First-principles data

[DFT-r2SCAN] In₃Al₂As₄Sb (Imm2): effective mass of electrons = 0.06 mₑ